Simulation summary

We ran r2SCAN+rVV10 on NaTlCuBr3 in P21/m and found that its Cu–Br nearest-neighbor distance is 2.44 Å, its Na–Br nearest-neighbor distance is 2.88 Å and its Tl–Br nearest-neighbor distance is 3.20 Å.